{"compound": "amorphous Ga-Zn-O with Ga:Zn = 1:1", "system": "O atom (bonded to 3 Ga; 3.37 Å from the defect) at interstitial H (charge +1; as a hydroxyl; nearest metals Zn at 2.5 Å, Ga at 2.5 Å, Ga at 2.5 Å, Ga at 2.6 Å and Zn at 2.8 Å)", "method": "HSE06 on r2SCAN geometries", "remark": "such values missed their lab check; a learned potential made the glass; includes a lasting rearrangement of the glass", "¹⁷O C_Q [MHz]": 6.43}
{"compound": "amorphous In-Ga-Zn oxide (In:Ga:Zn = 2:3:1)", "system": "O atom (bonded to 3 Ga at 1.86 to 1.90 Å), defect-free, quenched sample 8", "method": "r²SCAN", "remark": "such values missed their lab check; a learned potential made the glass", "¹⁷O C_Q [MHz]": 5.96, "quadrupole asymmetry parameter η": 0.43}
{"compound": "Ga2O3 (amorphous)", "system": "O atom (bonded to 3 Ga at 1.80 to 1.99 Å), quenched sample no. 7, free of defects", "method": "r²SCAN", "remark": "such values missed their lab check; a learned potential made the glass", "¹⁷O C_Q [MHz]": 3.86, "quadrupole asymmetry parameter η": 0.65}
{"compound": "amorphous phase of In-Ga-Zn-O with 3:1:2 cation stoichiometry", "system": "O atom (bonded to 3 In and 1 Zn; 3.77 Å from the defect) at interstitial H (charge +1; as a hydroxyl; nearest metals Zn at 2.4 Å, Zn at 2.5 Å, Zn at 2.7 Å, Zn at 2.8 Å and Ga at 3.1 Å)", "method": "LAK on r2SCAN geometries", "remark": "such values missed their lab check; a learned potential made the glass", "¹⁷O C_Q [MHz]": -2.32}
{"compound": "amorphous In-Ga-Zn oxide (In:Ga:Zn = 1:4:1)", "system": "O atom (bonded to 1 In and 2 Ga at 1.83 to 2.13 Å), defect-free, quenched sample 6", "method": "r²SCAN", "remark": "such values missed their lab check; a learned potential made the glass", "¹⁷O C_Q [MHz]": 4.93, "quadrupole asymmetry parameter η": 0.30}
{"compound": "amorphous phase of In-Ga-Zn-O with 4:1:1 cation stoichiometry", "system": "O atom (bonded to 2 In and 1 Zn; 1.89 Å from the defect) at interstitial H (charge -1; as a hydroxyl; nearest metals In at 2.5 Å, In at 2.5 Å, Zn at 2.5 Å, In at 2.8 Å and In at 3.0 Å)", "method": "HSE06 on r2SCAN geometries", "remark": "such values missed their lab check; a learned potential made the glass; metals trap two of the electrons, and in HSE06 such forms are almost never as stable as charge +1; includes a lasting rearrangement of the glass", "¹⁷O C_Q [MHz]": 3.72}
{"compound": "amorphous In-Ga-O with In:Ga = 1:2", "system": "O atom (bonded to 3 Ga; 3.08 Å from the defect) at interstitial H (charge -1; as H on metal; nearest metals Ga at 1.7 Å, Ga at 1.9 Å, In at 3.3 Å, Ga at 3.4 Å and Ga at 3.4 Å)", "method": "r²SCAN", "remark": "such values missed their lab check; a learned potential made the glass; usually not the lowest form at this charge", "¹⁷O C_Q [MHz]": 5.39, "quadrupole asymmetry parameter η": 0.32}
{"compound": "amorphous In-Zn oxide (In:Zn = 1:5)", "system": "O atom (of a hydroxyl; neighbours Zn at 2.04 Å (which has 4 O), Zn at 2.05 Å (4 O), In at 2.14 Å (5 O); H at 0.979 Å; 0.98 Å from the defect) at interstitial H (charge +1; as a hydroxyl; nearest metals In at 2.5 Å, Zn at 2.5 Å, Zn at 2.6 Å, Zn at 2.8 Å and Zn at 2.8 Å)", "method": "LAK on r2SCAN geometries", "remark": "such values missed their lab check; a learned potential made the glass; includes a lasting rearrangement of the glass", "¹⁷O C_Q [MHz]": -5.53, "quadrupole asymmetry parameter η": 0.54}
{"compound": "amorphous phase of In-Ga-Zn-O with 1:3:6 cation stoichiometry", "system": "O atom (bonded to 2 Ga and 1 Zn; 3.03 Å from the defect) at an O vacancy (charge 0; the missing O was bonded to 2 Ga and 2 Zn; nearest metals Ga at 1.5 Å, Zn at 1.6 Å, Zn at 2.3 Å, Ga at 2.7 Å and Ga at 3.5 Å)", "method": "LAK on r2SCAN geometries", "remark": "such values missed their lab check; a learned potential made the glass", "¹⁷O C_Q [MHz]": 3.41}
{"compound": "amorphous Ga-Zn-O with Ga:Zn = 2:1", "system": "O atom (bonded to 2 Ga and 1 Zn at 1.80 to 1.95 Å), quenched sample no. 4, free of defects", "method": "r²SCAN", "remark": "such values missed their lab check; a learned potential made the glass", "¹⁷O C_Q [MHz]": 5.69, "quadrupole asymmetry parameter η": 0.45}
{"compound": "amorphous In-Zn-O with In:Zn = 1:2", "system": "O atom (bonded to 2 In and 2 Zn; 2.77 Å from the defect) at an O vacancy holding one H (charge +1; as H on metal; the missing O was bonded to 2 In and 2 Zn; nearest metals Zn at 1.9 Å, In at 2.1 Å, In at 2.2 Å, Zn at 2.7 Å and Zn at 3.4 Å)", "method": "LAK on r2SCAN geometries", "remark": "such values missed their lab check; a learned potential made the glass; includes a lasting rearrangement of the glass", "¹⁷O C_Q [MHz]": 2.50}
{"compound": "amorphous phase of In-Ga-Zn-O with 2:1:2 cation stoichiometry", "system": "O atom (bonded to 3 In and 1 Zn at 1.97 to 2.23 Å), quenched sample no. 6, free of defects", "method": "r²SCAN", "remark": "such values missed their lab check; a learned potential made the glass; the sign means little, as η is near 1", "¹⁷O C_Q [MHz]": -1.85, "quadrupole asymmetry parameter η": 0.92}
{"compound": "amorphous In-Zn-O with In:Zn = 1:3", "system": "O atom (bonded to 1 In and 3 Zn; 3.09 Å from the defect) at an O vacancy (charge +2; the missing O was bonded to 1 In and 3 Zn; nearest metals Zn at 2.3 Å, In at 2.3 Å, Zn at 2.6 Å, Zn at 2.7 Å and Zn at 2.7 Å)", "method": "HSE06 on r2SCAN geometries", "remark": "such values missed their lab check; a learned potential made the glass", "¹⁷O C_Q [MHz]": 2.08}
{"compound": "amorphous phase of In-Ga-Zn-O with 2:1:3 cation stoichiometry", "system": "O atom (bonded to 1 In and 3 Zn at 1.96 to 2.19 Å), quenched sample no. 5, free of defects", "method": "r²SCAN", "remark": "such values missed their lab check; a learned potential made the glass", "¹⁷O C_Q [MHz]": -2.37, "quadrupole asymmetry parameter η": 0.57}
{"compound": "amorphous Ga-Zn-O with Ga:Zn = 5:1", "system": "O atom (bonded to 2 Ga and 1 Zn; 3.00 Å from the defect) at an O vacancy with one H 2.1 Å away (charge -1; as H on metal; the missing O was bonded to 3 Ga; the metals nearest to the vacant site are Ga at 1.5 Å, Ga at 1.7 Å, Ga at 2.5 Å, Ga at 3.5 Å and Zn at 3.5 Å)", "method": "r²SCAN", "remark": "such values missed their lab check; a learned potential made the glass; metals trap two of the electrons", "¹⁷O C_Q [MHz]": 2.41, "quadrupole asymmetry parameter η": 0.63}
{"compound": "amorphous In-Ga-O with In:Ga = 2:1", "system": "O atom (bonded to 3 In and 1 Ga; 2.34 Å from the defect) at an O vacancy (charge 0; the missing O was bonded to 2 In and 2 Ga; nearest metals In at 1.8 Å, Ga at 1.8 Å, In at 2.1 Å, Ga at 2.3 Å and Ga at 3.7 Å)", "method": "LAK on r2SCAN geometries", "remark": "such values missed their lab check; a learned potential made the glass", "¹⁷O C_Q [MHz]": 3.65}
{"compound": "amorphous In-Ga-Zn oxide (In:Ga:Zn = 3:2:1)", "system": "O atom (bonded to 3 In and 1 Ga; 2.66 Å from the defect) at an O vacancy holding one H (charge +1; as H on metal; the missing O was bonded to 3 In and 1 Ga; nearest metals In at 2.1 Å, In at 2.3 Å, In at 2.3 Å, Ga at 2.4 Å and Ga at 3.7 Å)", "method": "LAK on r2SCAN geometries", "remark": "such values missed their lab check; a learned potential made the glass", "¹⁷O C_Q [MHz]": 1.82}
{"compound": "amorphous In-Ga-Zn oxide (In:Ga:Zn = 2:1:1)", "system": "O atom (neighbours Ga at 1.89 Å (which has 4 O), In at 2.14 Å (5 O), In at 2.15 Å (5 O); 2.33 Å from the defect) at an O vacancy with one H 3.7 Å away (charge -1; as H on metal; the missing O was bonded to 1 In, 1 Ga and 1 Zn; the metals nearest to the vacant site are In at 2.2 Å, In at 2.6 Å, Ga at 3.3 Å, Zn at 3.6 Å and Ga at 3.8 Å)", "method": "HSE06 on r2SCAN geometries", "remark": "such values missed their lab check; a learned potential made the glass; it may ionize in a larger cell; metals trap two of the electrons, and in HSE06 such forms are almost never as stable as charge +1; includes a lasting rearrangement of the glass", "¹⁷O C_Q [MHz]": 6.15, "quadrupole asymmetry parameter η": 0.43}
{"compound": "amorphous Ga-Zn-O with Ga:Zn = 1:5", "system": "O atom (bonded to 1 Ga and 3 Zn; 3.58 Å from the defect) at an O vacancy holding two H (charge +2; as one H on metal and a hydroxyl; the missing O was bonded to 2 Ga and 1 Zn; nearest metals Ga at 1.7 Å, Zn at 2.0 Å, Ga at 2.9 Å, Zn at 3.0 Å and Ga at 3.3 Å)", "method": "HSE06 on r2SCAN geometries", "remark": "such values missed their lab check; a learned potential made the glass", "¹⁷O C_Q [MHz]": 2.17}
{"compound": "amorphous In-Zn-O with In:Zn = 2:1", "system": "O atom (bonded to 4 In; 2.95 Å from the defect) at an O vacancy (charge 0; the missing O was bonded to 3 In and 1 Zn; nearest metals In at 1.2 Å, In at 2.2 Å, In at 2.4 Å, Zn at 2.6 Å and In at 3.6 Å)", "method": "LAK on r2SCAN geometries", "remark": "such values missed their lab check; a learned potential made the glass; it may ionize in a larger cell", "¹⁷O C_Q [MHz]": 1.23}
{"compound": "InGaZnO4 (amorphous, quench rate = 270 K/ps)", "system": "O atom (bonded to 2 In and 1 Zn; 2.98 Å from the defect) at two interstitial H from a split H2 (charge 0; as one H on metal and a hydroxyl; the metals nearest to either H are Zn at 1.7 Å, In at 2.1 Å, Zn at 2.5 Å, Zn at 2.5 Å and In at 2.7 Å)", "method": "HSE06 on r2SCAN geometries", "remark": "such values missed their lab check; a learned potential made the glass", "¹⁷O C_Q [MHz]": 4.21}
{"compound": "amorphous phase of In-Ga-Zn-O with 1:1:2 cation stoichiometry", "system": "O atom (bonded to 1 In, 2 Ga and 1 Zn; to 2 Ga and 1 Zn without the defect; 3.61 Å from the defect) at an O vacancy (charge +2; the missing O was bonded to 1 In and 2 Ga; nearest metals Ga at 1.8 Å, In at 2.4 Å, Ga at 2.7 Å, Ga at 3.2 Å and In at 3.6 Å)", "method": "r²SCAN", "remark": "such values missed their lab check; a learned potential made the glass", "¹⁷O C_Q [MHz]": 2.81, "quadrupole asymmetry parameter η": 0.60}
{"compound": "amorphous In-Zn oxide (In:Zn = 1:1)", "system": "O atom (bonded to 1 In and 3 Zn; 2.67 Å from the defect) at an O vacancy holding two H (charge 0; as two H on metals; the missing O was bonded to 3 In; nearest metals In at 1.9 Å, In at 2.3 Å, In at 2.4 Å, Zn at 3.2 Å and Zn at 3.3 Å)", "method": "r²SCAN", "remark": "such values missed their lab check; a learned potential made the glass; includes a lasting rearrangement of the glass", "¹⁷O C_Q [MHz]": 1.16, "quadrupole asymmetry parameter η": 0.40}
{"compound": "amorphous phase of In-Ga-Zn-O with 1:1:4 cation stoichiometry", "system": "O atom (bonded to 1 Ga and 3 Zn; 2.92 Å from the defect) at interstitial H (charge -1; as H on metal; nearest metals Zn at 1.6 Å, Ga at 2.2 Å, Ga at 2.6 Å, Ga at 3.0 Å and Zn at 3.1 Å)", "method": "r²SCAN", "remark": "such values missed their lab check; a learned potential made the glass; usually not the lowest form at this charge; includes a lasting rearrangement of the glass", "¹⁷O C_Q [MHz]": 2.34, "quadrupole asymmetry parameter η": 0.69}
{"compound": "amorphous phase of In-Ga-Zn-O with 10:1:1 cation stoichiometry", "system": "O atom (bonded to 4 In; 3.94 Å from the defect) at interstitial H (charge -1; as H on metal; nearest metals In at 1.8 Å, In at 2.6 Å, In at 2.9 Å, In at 3.0 Å and In at 3.1 Å)", "method": "r²SCAN", "remark": "such values missed their lab check; a learned potential made the glass; the structure isn't a minimum in HSE06; usually not the lowest form at this charge", "¹⁷O C_Q [MHz]": 1.73, "quadrupole asymmetry parameter η": 0.78}
{"compound": "amorphous Ga-Zn oxide (Ga:Zn = 1:2)", "system": "O atom (bonded to 1 Ga and 3 Zn; 2.89 Å from the defect) at an O vacancy (charge 0; the missing O was bonded to 1 Ga and 3 Zn; nearest metals Zn at 1.7 Å, Zn at 1.8 Å, Zn at 1.9 Å, Ga at 3.0 Å and Zn at 3.2 Å)", "method": "HSE06 on r2SCAN geometries", "remark": "such values missed their lab check; a learned potential made the glass; includes a lasting rearrangement of the glass; the sign means little, as η is near 1", "¹⁷O C_Q [MHz]": 3.53}
{"compound": "amorphous In-Ga-Zn oxide (In:Ga:Zn = 3:1:1)", "system": "O atom (bonded to 2 In and 1 Ga; 2.36 Å from the defect) at interstitial H (charge +1; as a hydroxyl; nearest metals In at 2.6 Å, In at 2.6 Å, In at 2.6 Å, Ga at 2.7 Å and In at 2.8 Å)", "method": "r²SCAN", "remark": "such values missed their lab check; a learned potential made the glass; includes a lasting rearrangement of the glass", "¹⁷O C_Q [MHz]": 3.96, "quadrupole asymmetry parameter η": 0.37}
{"compound": "amorphous In-Ga-O with In:Ga = 1:1", "system": "O atom (bonded to 3 In at 2.09 to 2.16 Å), quenched sample no. 5, free of defects", "method": "HSE06 on r2SCAN geometries", "remark": "such values missed their lab check; a learned potential made the glass", "¹⁷O C_Q [MHz]": 4.96}
{"compound": "amorphous In-Ga-O with In:Ga = 1:5", "system": "O atom (bonded to 1 In and 2 Ga; 3.67 Å from the defect) at an O vacancy holding one H (charge +1; as H on metal; the missing O was bonded to 3 Ga; nearest metals Ga at 2.0 Å, Ga at 2.1 Å, Ga at 2.2 Å, In at 3.5 Å and In at 3.7 Å)", "method": "HSE06 on r2SCAN geometries", "remark": "such values missed their lab check; a learned potential made the glass", "¹⁷O C_Q [MHz]": 5.65}
{"compound": "amorphous phase of In-Ga-Zn-O with 1:2:1 cation stoichiometry", "system": "O atom (bonded to 1 In, 1 Ga and 1 Zn; 2.72 Å from the defect) at interstitial H (charge -1; as H on metal; nearest metals Ga at 1.6 Å, Zn at 2.2 Å, Zn at 2.6 Å, Ga at 3.1 Å and Ga at 3.2 Å)", "method": "r²SCAN", "remark": "such values missed their lab check; a learned potential made the glass; usually not the lowest form at this charge; includes a lasting rearrangement of the glass", "¹⁷O C_Q [MHz]": 5.48, "quadrupole asymmetry parameter η": 0.31}
{"compound": "amorphous In-Ga-O with In:Ga = 3:1", "system": "O atom (bonded to 3 In and 1 Ga at 2.02 to 2.37 Å), quenched sample no. 6, free of defects", "method": "HSE06 on r2SCAN geometries", "remark": "such values missed their lab check; a learned potential made the glass", "¹⁷O C_Q [MHz]": 2.45}
{"compound": "amorphous phase of In-Ga-Zn-O with 1:3:2 cation stoichiometry", "system": "O atom (bonded to 1 In, 1 Ga and 2 Zn; 2.87 Å from the defect) at interstitial H (charge +1; as a hydroxyl; nearest metals Ga at 2.4 Å, In at 2.5 Å, In at 2.5 Å, Zn at 2.7 Å and Ga at 2.9 Å)", "method": "r²SCAN", "remark": "such values missed their lab check; a learned potential made the glass", "¹⁷O C_Q [MHz]": -3.58, "quadrupole asymmetry parameter η": 0.58}